At the r²SCAN level, Al2 Mn4 Ti1 V1 (P4/mmm) shows a net spin moment of 1.0 μB per atom.

At the PBEsol level, the Be3 Fe4 Si1(112) surface (I4/mcm) shows a workfunction of 4.8 eV.

According to r2SCAN+U, V4O5F7 (P1) has a mass density of 3.51 g/cm3.

According to G₀W₀@HSE06, cubic PbZrO3 (Pm-3m) has a minimum direct G0W0 band gap (HSE06 starting point) of 3.97 eV and a minimum direct gap minus fundamental gap (G0W0 on HSE06) of 0.00 eV.

According to AMSET (on r2SCAN's bands), defect chalcopyrite ZnGa2Se4 (light: 520, lifetime: 1, gap: HSE06, bands: semilocal, shift: -0.19) (remark: with an input set by hand) has a μe in the photovoltaic cell of 305.7 cm²/(V s) and a hole mobility in the cell of 28.4 cm²/(V s).

At the PBEsol level, Al8 Cu7 Ni1 S16 (P-4m2) shows a modulus of rigidity of 35 GPa and a Young's modulus of 93 GPa.

At the r²SCAN level, Nb1 O4 Ta1 (I41md) shows a modulus of rigidity of 90 GPa and a Young's modulus of 241 GPa.

According to r2SCAN+U, H4 O9 Si2 V3 (P31m) (remark: the magnetic order is undecided) has a net spin moment of 0.0 μB per atom.

At the r²SCAN level, Mn4Ni2As (P4/mmm) shows a largest site-resolved magnetic moment of 3.83 μB, a μ_0M_s of 0.00 T, a magnitude of the spin polarisation of the Fermi-level density of states of 0.00 % and a magnetic energy difference ΔE = E_other − EFM (lowest-energy other order) of -19 meV per magnetic atom.

At the r²SCAN level, the Hg1 Pt1(110) surface (C2/m) shows a surface energy per unit area of 0.8 J m-2.

According to r²SCAN, HfNbMnFe3 (R3m) has an incompressibility of 146 GPa.

At the r²SCAN level, Gd3 In1 O6 (R-3) shows a ΔEf of -3.2 eV/atom.

According to r²SCAN, SrCrTiO6 (P-1) has a calculated energy band gap of 2.1 eV.

According to HSE06, B1 N2 O6 P3 (C2) has a calculated energy band gap of 7.5 eV.

According to r²SCAN, Ba2 Cr1 N4 Sc1 (P-1) (remark: the magnetic order is undecided) has a largest site-resolved magnetic moment of 0.45 μB, a μ_0M_s of 0.04 T, a magnitude of the spin polarisation of the Fermi-level density of states of 96 % and a magnetic energy difference ΔE = E_other − EFM (lowest-energy other order) of 2 meV per magnetic atom.

According to r²SCAN, N2 Sc1 Ti1 (R-3m) has a cell volume per atom of 10 Å3/atom.

At the r2SCAN+rVV10 level, Cu5InSe4 (Pc) shows a cell volume per atom of 20 Å3/atom.

According to r²SCAN, Be1 N2 W1 (R3m) has a calculated energy band gap of 1.4 eV.

At the r²SCAN level, N2 S1 Se2 Y4 (C2/m) shows an incompressibility of 77 GPa.

At the r²SCAN level, the Cs1 Ge2 K2 Li1 Si2(001) surface (Pnma) shows an ionisation energy of 2.3 eV.

At the r²SCAN level, Al3 Ni8 Ti5 (Pm-3m) shows a net spin moment of 0.0 μB per atom.

According to r2SCAN+DMFT at 600 K with a fixed double counting, paramagnetic, Mn3 Si1 Ta1 W1 (P63mc) (double counting: fixed, bands: r2scan, kelvin: 600) has a DMFT spectral gap in the paramagnetic state of 0.0 eV, a largest dynamically screened local magnetic moment along a single axis in the paramagnetic phase (DMFT) of 0.88 μB and a maximum instantaneous local moment along a single axis (DMFT) of 2.10 μB.

According to r2SCAN+rVV10, Be2 Te3 Zn1 (P63/mmc) has a ΔEf of -0.3 eV/atom.

According to r²SCAN, MgTa (P4/nmm) has a mass density of 8.34 g/cm3, a decomposition energy (negative if stable) of 28 meV atom⁻¹, a cohesive energy per atom of 4.81 eV/atom and a density of states at the Fermi level of 0.79 per eV per atom.